Computed values

- perovskite-type SmRh3B: HISS density of states N(E) averaged over approximately E_F ± 0.4 eV 0.921 states/eV per atom, spin polarisation near the Fermi level 93.97 %, largest atomic spin magnetic moment 5.254 μB
- SrCdIn (Imm2): r2SCAN+SOC density of states N(E) averaged over approximately E_F ± 0.4 eV 0.387 states/eV per atom
- Pb3SnO (Pm-3m, cubic): DFT-PBEsol density of states N(E) averaged over approximately E_F ± 0.4 eV 0.283 states/eV per atom
- Mn2FeNi (Pmm2, orthorhombic): r2SCAN-L density of states N(E) averaged over approximately E_F ± 0.4 eV 1.330 states/eV per atom
- CrRu2Sn (R-3m, rhombohedral): optB86b-vdW density of states N(E) averaged over approximately E_F ± 0.4 eV 0.491 states/eV per atom, largest atomic spin magnetic moment 2.326 μB
- Al5N2Sb2P (Cm): DFT (LDA) density of states N(E) averaged over approximately E_F ± 0.4 eV 0.186 states/eV per atom
- HfTi2V6Mn3 (Immm), -3.6% biaxial strain in the (001) plane: BEEF-vdW density of states N(E) averaged over approximately E_F ± 0.4 eV 1.037 states/eV per atom
- Ti4AlBi (C2/m, monoclinic): HISS density of states N(E) averaged over approximately E_F ± 0.4 eV 0.559 states/eV per atom
- LuB (P2_1/m, monoclinic): MS-PBEl density of states N(E) averaged over approximately E_F ± 0.4 eV 0.577 states/eV per atom
- Ca2CuAuGa (Cm, monoclinic): r2SCAN+D4+SOC density of states N(E) averaged over approximately E_F ± 0.4 eV 0.462 states/eV per atom, Ca2Cu2Ga–Ca2Au2Ga mixing energy (Immm endmembers as reference) -24.25 meV/atom
- Ti4Ta3VMn2 (Amm2, orthorhombic): DFT-HSE06 (remark: doubtful: it relaxed to a cell whose proportions differ from the given one's by over 8%) density of states N(E) averaged over approximately E_F ± 0.4 eV 0.663 states/eV per atom, Ti2V2Mn–Ti2Ta2Mn mixing energy (I4/mmm endmembers as reference) 47.91 meV/atom
- AuCu (C2/m, monoclinic): DFT-r2SCAN density of states N(E) averaged over approximately E_F ± 0.4 eV 0.282 states/eV per atom
- Ti8PbGe3 (Imm2): vdW-DF3-opt2 density of states N(E) averaged over approximately E_F ± 0.4 eV 0.882 states/eV per atom
- Pd6AgAu3Sn2 (Cm, monoclinic): DFT (LDA) density of states N(E) averaged over approximately E_F ± 0.4 eV 0.310 states/eV per atom
- Ru4Ni3PdP4 (P-43m): DFT-HSE06 (remark: doubtful) density of states N(E) averaged over approximately E_F ± 0.4 eV 0.395 states/eV per atom
- WCo3Al2 (P4/mmm, tetragonal): DFT (LDA) density of states N(E) averaged over approximately E_F ± 0.4 eV 0.547 states/eV per atom